Calculated properties

* reactant complex of the gas-phase abstraction Al(CH3CH(CH3)O)(CH3)2 + Br → Al(CH3CH(CH2)O)(CH3)2 + HBr, total electron spin 1/2: ωB97M-V//ωB97X-D3(BJ) (remark: not checked against measurements) enthalpy relative to the separated reactants at 298 K -114.9 kJ mol⁻¹
* the product complex of the gas-phase abstraction Ti(CH3)Cl3 + OH → Ti(CH2)Cl3 + H2O, doublet: ωB97M-V//ωB97X-D3(BJ) (remark: not checked against measurements) enthalpy relative to the separated reactants at 298 K -114.0 kJ mol⁻¹
* gas-phase Nb(CH3O)5 + Zn(C2H5)2 ligand-exchange product complex before dissociation into Nb(C2H5)(CH3O)4 and Zn(C2H5)(CH3O), singlet spin state: ωB97M-V//ωB97X-D3(BJ) (remark: not checked against measurements) enthalpy relative to the separated reactants at 298 K -74.9 kJ mol⁻¹
* the reactant complex of the gas-phase oxidative addition Ru(PhEt) + SiHCl3 → RuH(SiCl3)(PhEt), triplet; PhEt: ethylbenzene: PBE0-D3(BJ)//ωB97X-D3(BJ) (ωB97X-V for some structures) (remark: not checked against measurements) enthalpy relative to the separated reactants at 298 K -19.7 kJ mol⁻¹
* encounter complex for gas-phase conversion of IrCl3 and SiH2I2 into IrCl2I and SiH2ClI by ligand exchange, spin triplet: ωB97M-V//ωB97X-D3(BJ) (remark: not checked against measurements; strong spin-orbit coupling is left out) enthalpy relative to the separated reactants at 298 K -110.2 kJ mol⁻¹
* the product complex of the gas-phase ligand exchange Rh(CH2CHCH2)(CO)2 + SiCl(CH3)3 → RhCl(CO)2 + Si(CH2CHCH2)(CH3)3, singlet: PW6B95-D3(BJ)//ωB97X-D3(BJ) (remark: not checked against measurements) enthalpy relative to the separated reactants at 298 K 17.3 kJ mol⁻¹
* Mo(CH2CHCHCH2)2···NH3 precursor complex on the gas-phase oxidative-addition pathway to MoH(CH2CHCHCH2)2(NH2), spin triplet: PBE0-D3(BJ)//ωB97X-D3(BJ) (remark: not checked against measurements) enthalpy relative to the separated reactants at 298 K -79.4 kJ mol⁻¹
* the reactant complex of the gas-phase ligand exchange SiH2(CH3)2 + BH3 → SiH3CH3 + BH2CH3, singlet: PBE0-D3(BJ)//ωB97X-D3(BJ) (remark: not checked against measurements) enthalpy relative to the separated reactants at 298 K -78.0 kJ mol⁻¹
* product complex of the gas-phase protolysis MnCp2 + HI → MnCpI + CpH, sextet: PBE0-D3(BJ)//ωB97X-D3(BJ) (remark: not checked against measurements; a ground state's spin is unsure) enthalpy relative to the separated reactants at 298 K -107.3 kJ mol⁻¹
* encounter complex for gas-phase conversion of Ta(C2H5)F4 and Zn(C2H5)2 into Ta(C2H5)2F3 and Zn(C2H5)F by ligand exchange, singlet spin state: PBE0-D3(BJ)//ωB97X-D3(BJ) (remark: not checked against measurements) enthalpy relative to the separated reactants at 298 K -22.8 kJ mol⁻¹
* an intermediate of the gas-phase ligand exchange Ir(EtCp)(CO)2 + AlCl3 → IrCl(CO)2 + Al(EtCp)Cl2, singlet, with both the old and the new bonds: r²SCAN-D4//ωB97X-D3(BJ) (remark: not checked against measurements) enthalpy relative to the separated reactants at 298 K -27.4 kJ mol⁻¹
* intermediate in the gas-phase formation of Nb(C2H5)I4 and Al(C2H5)2I from NbI5 and Al(C2H5)3 via ligand exchange, spin singlet, original and newly formed bonds coexisting: ωB97M-V//ωB97X-D3(BJ) (remark: not checked against measurements) enthalpy relative to the separated reactants at 298 K -57.9 kJ mol⁻¹
* gas-phase GaF3 + SiCl4 ligand-exchange product complex before dissociation into GaClF2 and SiCl3F, singlet spin state: ωB97M-V//ωB97X-D3(BJ) (remark: not checked against measurements) enthalpy relative to the separated reactants at 298 K -123.4 kJ mol⁻¹
* the product complex of the gas-phase ligand exchange BBr3 + Al(C2H5)3 → BBr2CH2CH3 + Al(C2H5)2Br, singlet: PW6B95-D3(BJ)//ωB97X-D3(BJ) (remark: not checked against measurements) enthalpy relative to the separated reactants at 298 K -192.5 kJ mol⁻¹
* the product complex of the gas-phase ligand exchange RuCl2(CO)3 + Zn(C2H5)2 → Ru(C2H5)Cl(CO)3 + Zn(C2H5)Cl, singlet: PBE0-D3(BJ)//ωB97X-D3(BJ) (remark: not checked against measurements) enthalpy relative to the separated reactants at 298 K -213.8 kJ mol⁻¹
* an intermediate of the gas-phase oxidative addition Pt(CH3)2 + SiHCl3 → PtH(SiCl3)(CH3)2, singlet, with both the old and the new bonds: ωB97M-V//ωB97X-D3(BJ) (remark: not checked against measurements) enthalpy relative to the separated reactants at 298 K -97.7 kJ mol⁻¹
* intermediate of the gas-phase protolysis Sc(Me-amd)Cp2 + HCl → ScCp2Cl + HMe-amd, singlet, whose only reacting bonds are the old Sc-N and the new H-N; HMe-amd: N,N'-dimethylacetamidine, Me-amd: N,N'-dimethylacetamidinate: ωB97M-V//ωB97X-D3(BJ) (remark: not checked against measurements) enthalpy relative to the separated reactants at 298 K -38.4 kJ mol⁻¹
* reactant complex of the gas-phase reaction Mo(cyclo[CH2CHCHCHCHCHCH])(CO)2 + Si(NH2)(OSiH3)3 → MoH(NHSi(OSiH3)3)(cyclo[CH2CHCHCHCHCHCH])(CO)2, singlet; second reactant: a molecular model of an amino group on oxide; surface modeled: silicon oxynitride: r²SCAN-D4//ωB97X-D3(BJ) (remark: not checked against measurements) enthalpy relative to the separated reactants at 298 K -123.3 kJ mol⁻¹
* the reactant complex of the gas-phase reaction Mo(MeCp)(CO)(NO) + C6H5OH → MoH(OC6H5)(MeCp)(CO)(NO), singlet; second reactant: a molecular model of a phenolic hydroxyl; surface modeled: an oxidised carbon mask, or a resist: ωB97M-V//ωB97X-D3(BJ) (remark: not checked against measurements) enthalpy relative to the separated reactants at 298 K -108.5 kJ mol⁻¹
* reactant complex of the gas-phase ligand exchange Mo((CH3)3CN)2Cl2 + BH3 → MoH((CH3)3CN)2Cl + BH2Cl, singlet spin state: r²SCAN-D4//ωB97X-D3(BJ) (remark: not checked against measurements) enthalpy relative to the separated reactants at 298 K -134.1 kJ mol⁻¹
* reactant-side complex (gas-phase insertion, CuI + SiF2 → Cu(SiF2I)), singlet spin state: ωB97M-V//ωB97X-D3(BJ) (remark: not checked against measurements) enthalpy relative to the separated reactants at 298 K -119.8 kJ mol⁻¹
* reactant complex of the gas-phase protolysis Cu(hfac)(vtms) + CH3OH → Cu(CH3O)(vtms) + Hhfac, singlet; Hhfac: hexafluoroacetylacetone (enol), hfac: hexafluoroacetylacetonate, vtms: vinyltrimethylsilane, SiC5H12: PW6B95-D3(BJ)//ωB97X-D3(BJ) (remark: not checked against measurements) enthalpy relative to the separated reactants at 298 K -28.0 kJ mol⁻¹
* the reactant complex of the gas-phase oxidative addition Ru(Me-amd)2(CO) + CH3OH → RuH(Me-amd)2(CH3O)(CO), singlet; Me-amd: N,N'-dimethylacetamidinate: r²SCAN-D4//ωB97X-D3(BJ) (remark: not checked against measurements) enthalpy relative to the separated reactants at 298 K -80.9 kJ mol⁻¹
* the reactant complex of the gas-phase protolysis Ti(CH3)Cl3 + HCOOH → Ti(HCOO)Cl3 + CH4, singlet: r²SCAN-D4//ωB97X-D3(BJ) (remark: not checked against measurements) enthalpy relative to the separated reactants at 298 K -42.6 kJ mol⁻¹
* the product complex of the gas-phase protolysis Rh(EtCp)(CO)2 + HBr → RhBr(CO)2 + EtCpH, singlet; EtCpH: 1-ethylcyclopentadiene: PW6B95-D3(BJ)//ωB97X-D3(BJ) (remark: not checked against measurements) enthalpy relative to the separated reactants at 298 K -38.4 kJ mol⁻¹
* reactant complex (RC) of the protolysis Hf(CH3O)4(g) + N2H4(g) → Hf(NH2NH)(CH3O)3(g) + CH3OH(g), singlet spin state: ωB97M-V//ωB97X-D3(BJ) (remark: not checked against measurements) enthalpy relative to the separated reactants at 298 K -71.4 kJ mol⁻¹
* reactant complex of the gas-phase silylation Ni(tmeda)Cl2 + SiH2Cl2 → Ni(SiHCl2)(tmeda)Cl + HCl, triplet; tmeda: tetramethylethylenediamine: PBE0-D3(BJ)//ωB97X-D3(BJ) (remark: not checked against measurements) enthalpy relative to the separated reactants at 298 K -23.3 kJ mol⁻¹
* intermediate in the gas-phase formation of Hf(CH3)3Cl and Al(CH3)2Cl from Hf(CH3)2Cl2 and Al(CH3)3 via ligand exchange, off-path singlet with both the original and the newly formed bonds: PBE0-D3(BJ)//ωB97X-D3(BJ) (remark: not checked against measurements) enthalpy relative to the separated reactants at 298 K -54.1 kJ mol⁻¹
* encounter complex for gas-phase conversion of NiHCl and SiH4 into NiH2 and SiH3Cl by ligand exchange, spin triplet: ωB97M-V//ωB97X-D3(BJ) (remark: not checked against measurements) enthalpy relative to the separated reactants at 298 K -30.6 kJ mol⁻¹
* intermediate in the gas-phase formation of TaH3Br2 and AlH2Br from TaH2Br3 and AlH3 via ligand exchange, spin singlet, original and newly formed bonds coexisting: PBE0-D3(BJ)//ωB97X-D3(BJ) (remark: not checked against measurements) enthalpy relative to the separated reactants at 298 K -136.9 kJ mol⁻¹
* reactant complex (RC) of the protolysis Hf(OH)F3(g) + H2O(g) → Hf(OH)2F2(g) + HF(g), singlet spin state: r²SCAN-D4//ωB97X-D3(BJ) (remark: not checked against measurements) enthalpy relative to the separated reactants at 298 K -69.0 kJ mol⁻¹
* encounter complex for gas-phase conversion of TiH2I2 and AlH3 into TiH3I and AlH2I by ligand exchange, singlet spin state: PW6B95-D3(BJ)//ωB97X-D3(BJ) (remark: not checked against measurements) enthalpy relative to the separated reactants at 298 K -191.0 kJ mol⁻¹